{"compound": "amorphous In-Ga-O with In:Ga = 1:2", "system": "O atom (bonded to 3 Ga; 2.81 Å from the defect) at an O vacancy holding two H (charge 0; as two H on metals; the missing O was bonded to 1 In and 2 Ga; nearest metals Ga at 1.9 Å, In at 2.4 Å, In at 3.1 Å, Ga at 3.3 Å and Ga at 3.4 Å)", "method": "DFT (r2SCAN)", "remark": "such values missed their lab check; a learned potential made the glass; includes a lasting rearrangement of the glass", "electric quadrupole coupling constant C_Q of the O-17 nucleus [MHz]": 6.21, "electric field gradient asymmetry parameter": 0.24}
{"compound": "amorphous InGaZnO4 (cooled at 3 K/ps)", "system": "O atom (bonded to 3 In and 1 Zn; 2.70 Å from the defect) at interstitial H (charge +1; as a hydroxyl; nearest metals Zn at 2.4 Å, Zn at 2.5 Å, In at 2.6 Å, In at 2.8 Å and Ga at 3.3 Å)", "method": "DFT (r2SCAN)", "remark": "such values missed their lab check; a learned potential made the glass", "electric quadrupole coupling constant C_Q of the O-17 nucleus [MHz]": -2.02, "electric field gradient asymmetry parameter": 0.09}
{"compound": "amorphous In-Zn-O with In:Zn = 5:1", "system": "O atom (bonded to 3 In and 1 Zn; 3.83 Å from the defect) at an O vacancy holding two H (charge +2; as one H on metal and a hydroxyl; the missing O was bonded to 4 In and 1 Zn; nearest metals Zn at 2.0 Å, In at 2.3 Å, In at 2.6 Å, In at 2.7 Å and In at 2.8 Å)", "method": "LAK on r²SCAN geometries", "remark": "such values missed their lab check; a learned potential made the glass", "electric quadrupole coupling constant C_Q of the O-17 nucleus [MHz]": 1.48}
{"compound": "a-InGaZnO (In:Ga:Zn = 2:3:1)", "system": "O atom (bonded to 1 In and 2 Ga; 2.86 Å from the defect) at interstitial H (charge -1; as a hydroxyl; nearest metals Ga at 2.5 Å, Ga at 2.6 Å, Ga at 2.6 Å, In at 2.9 Å and In at 2.9 Å)", "method": "DFT (r2SCAN)", "remark": "such values missed their lab check; a learned potential made the glass; it may ionize in a larger cell; metals trap two of the electrons, and in HSE06 such forms are almost never as stable as charge +1", "electric quadrupole coupling constant C_Q of the O-17 nucleus [MHz]": 4.70, "electric field gradient asymmetry parameter": 0.42}
{"compound": "amorphous In-Zn-O with In:Zn = 1:5", "system": "O atom (bonded to 4 Zn at 1.91 to 1.98 Å), quenched structure 2, no defects", "method": "DFT (r2SCAN)", "remark": "such values missed their lab check; a learned potential made the glass; the sign means little, as η is near 1", "electric quadrupole coupling constant C_Q of the O-17 nucleus [MHz]": -1.80, "electric field gradient asymmetry parameter": 0.90}
{"compound": "amorphous In-Ga-Zn oxide (In:Ga:Zn = 1:1:2)", "system": "O atom (bonded to 1 In and 3 Zn at 2.00 to 2.08 Å), defect-free, quenched sample 4", "method": "r²SCAN with semicore states", "remark": "such values missed their lab check; a learned potential made the glass", "electric quadrupole coupling constant C_Q of the O-17 nucleus [MHz]": -1.07}
{"compound": "a-InGaZnO (In:Ga:Zn = 3:1:2)", "system": "O atom (bonded to 2 In and 2 Ga; 3.38 Å from the defect) at an O vacancy (charge 0; the missing O was bonded to 1 In, 1 Ga and 2 Zn; nearest metals In at 1.4 Å, Zn at 1.8 Å, Zn at 2.6 Å, Ga at 3.0 Å and Ga at 3.6 Å)", "method": "HSE06 on r²SCAN geometries", "remark": "such values missed their lab check; a learned potential made the glass", "electric quadrupole coupling constant C_Q of the O-17 nucleus [MHz]": -4.00}
{"compound": "a-InGaZnO (In:Ga:Zn = 1:2:1)", "system": "O atom (of a hydroxyl; neighbours Ga at 2.07 Å (which has 5 O), In at 2.23 Å (6 O), In at 2.25 Å (5 O); H at 0.978 Å; 0.98 Å from the defect) at interstitial H (charge +1; as a hydroxyl; nearest metals Ga at 2.5 Å, In at 2.7 Å, Zn at 2.7 Å, In at 2.9 Å and Ga at 2.9 Å)", "method": "HSE06 on r²SCAN geometries", "remark": "such values missed their lab check; a learned potential made the glass", "electric quadrupole coupling constant C_Q of the O-17 nucleus [MHz]": -5.86, "electric field gradient asymmetry parameter": 0.33}
{"compound": "a-InGaZnO (In:Ga:Zn = 2:1:3)", "system": "O atom (bonded to 1 In, 1 Ga and 1 Zn; 2.85 Å from the defect) at an O vacancy (charge +2; the missing O was bonded to 1 In, 1 Ga and 2 Zn; nearest metals Zn at 2.1 Å, Zn at 2.1 Å, In at 2.4 Å, Ga at 2.6 Å and In at 3.0 Å)", "method": "LAK on r²SCAN geometries", "remark": "such values missed their lab check; a learned potential made the glass", "electric quadrupole coupling constant C_Q of the O-17 nucleus [MHz]": 5.95}
{"compound": "a-InGaZnO (In:Ga:Zn = 1:3:2)", "system": "O atom (bonded to 3 Ga at 1.86 to 2.05 Å), quenched structure 5, no defects", "method": "DFT (r2SCAN)", "remark": "such values missed their lab check; a learned potential made the glass; the sign means little, as η is near 1", "electric quadrupole coupling constant C_Q of the O-17 nucleus [MHz]": 4.56, "electric field gradient asymmetry parameter": 0.95}
{"compound": "amorphous In-Zn oxide (In:Zn = 2:1)", "system": "O atom (bonded to 4 Zn; 2.74 Å from the defect) at interstitial H (charge +1; as a hydroxyl; nearest metals In at 2.6 Å, In at 2.6 Å, Zn at 2.7 Å, Zn at 2.8 Å and Zn at 3.0 Å)", "method": "HSE06 on r²SCAN geometries", "remark": "such values missed their lab check; a learned potential made the glass; includes a lasting rearrangement of the glass", "electric quadrupole coupling constant C_Q of the O-17 nucleus [MHz]": -2.79}
{"compound": "a-InGaZnO (In:Ga:Zn = 2:1:1)", "system": "O atom (bonded to 1 In and 2 Ga; 3.80 Å from the defect) at an O vacancy holding one H (charge -1; as H on metal; the missing O was bonded to 1 In, 1 Ga and 1 Zn; nearest metals In at 2.2 Å, In at 2.6 Å, Ga at 3.3 Å, Zn at 3.6 Å and Ga at 3.8 Å)", "method": "DFT (r2SCAN)", "remark": "such values missed their lab check; a learned potential made the glass; it may ionize in a larger cell; metals trap two of the electrons, and in HSE06 such forms are almost never as stable as charge +1; includes a lasting rearrangement of the glass", "electric quadrupole coupling constant C_Q of the O-17 nucleus [MHz]": 5.86, "electric field gradient asymmetry parameter": 0.25}
{"compound": "amorphous In-Zn-O with In:Zn = 1:3", "system": "O atom (bonded to 1 In and 3 Zn at 1.93 to 2.11 Å), quenched structure 1, no defects", "method": "LAK on r²SCAN geometries", "remark": "such values missed their lab check; a learned potential made the glass", "electric quadrupole coupling constant C_Q of the O-17 nucleus [MHz]": 4.32}
{"compound": "non-crystalline In₂O₃", "system": "O atom (bonded to 4 In at 2.13 to 2.35 Å) (the higher in coupling of 2 such), quenched structure 1, no defects", "method": "HSE06 on r²SCAN geometries", "remark": "such values missed their lab check; a learned potential made the glass; the sign means little, as η is near 1", "electric quadrupole coupling constant C_Q of the O-17 nucleus [MHz]": 3.09}
{"compound": "amorphous In-Zn oxide (In:Zn = 1:1)", "system": "O atom (bonded to 2 In and 2 Zn at 1.99 to 2.24 Å), defect-free, quenched sample 2", "method": "HSE06 on r²SCAN geometries", "remark": "such values missed their lab check; a learned potential made the glass", "electric quadrupole coupling constant C_Q of the O-17 nucleus [MHz]": -1.66}
{"compound": "non-crystalline Ga₂O₃", "system": "O atom (bonded to 3 Ga; 3.06 Å from the defect) (the higher in coupling of 2 such) at an O vacancy (charge 0; the missing O was bonded to 3 Ga; nearest metals Ga at 1.6 Å, Ga at 1.6 Å, Ga at 1.9 Å, Ga at 3.4 Å and Ga at 3.5 Å)", "method": "LAK on r²SCAN geometries", "remark": "such values missed their lab check; a learned potential made the glass", "electric quadrupole coupling constant C_Q of the O-17 nucleus [MHz]": 4.67}
{"compound": "amorphous In-Ga-O with In:Ga = 1:1", "system": "O atom (bonded to 3 Ga at 1.83 to 1.88 Å), quenched structure 2, no defects", "method": "LAK on r²SCAN geometries", "remark": "such values missed their lab check; a learned potential made the glass", "electric quadrupole coupling constant C_Q of the O-17 nucleus [MHz]": 5.54}
{"compound": "a-InGaZnO (In:Ga:Zn = 1:1:4)", "system": "O atom (bonded to 1 In and 3 Zn; 2.84 Å from the defect) at an O vacancy holding one H (charge -1; as H on metal; the missing O was bonded to 1 In and 3 Zn; nearest metals Ga at 1.5 Å, In at 1.8 Å, Zn at 2.5 Å, Zn at 2.6 Å and Zn at 3.3 Å)", "method": "HSE06 on r²SCAN geometries", "remark": "such values missed their lab check; a learned potential made the glass; metals trap two of the electrons, and in HSE06 such forms are almost never as stable as charge +1", "electric quadrupole coupling constant C_Q of the O-17 nucleus [MHz]": -1.78}
{"compound": "a-InGaZnO (In:Ga:Zn = 2:2:1)", "system": "O atom (bonded to 2 In, 1 Ga and 1 Zn at 1.85 to 2.28 Å), quenched structure 3, no defects", "method": "r²SCAN with semicore states", "remark": "such values missed their lab check; a learned potential made the glass", "electric quadrupole coupling constant C_Q of the O-17 nucleus [MHz]": 2.85}
{"compound": "a-InGaZnO (In:Ga:Zn = 4:2:3)", "system": "O atom (bonded to 4 Zn at 1.90 to 2.01 Å), quenched structure 1, no defects", "method": "LAK on r²SCAN geometries", "remark": "such values missed their lab check; a learned potential made the glass", "electric quadrupole coupling constant C_Q of the O-17 nucleus [MHz]": -2.39}